r2SCAN on HSE06 geometries run on ZnGaInO₄ [P2/m, No. 10], W_In-Zn_Ga pair, Ga and Zn ordered in rows, charge +1, spin 1/2, on the In site with 6 O at a mean 2.19 Å, about C1 symmetry, nucleus: Zn with 4 O at 1.96 to 2.04 Å, 3.61 Å from the atom with the most spin (remark: the isotropic part lacks core polarization) finished: isotropic part of the zinc-67 hyperfine coupling = 5.93 MHz, axial hyperfine parameter b(⁶⁷Zn) (where A∥ = a + 2b) = 0.30 MHz